{"compound": "bare W(110)", "system": "surface W atom (bonded to H and 10 W, and to Si of the adsorbate; level with the adsorbate-free surface's top heavy atom; one of 2 alike) beside intact adsorbed SiH2Cl2, coverage 0.88 per nm²", "method": "r2SCAN on r2SCAN+rVV10 geometries", "remark": "at best metastable, as a reacted form is lower", "Bader effective charge of tungsten in the ground state [e]": 0.15, "Bader atomic charge q(W) in the core-hole final state, hole charge counted [e]": -0.49}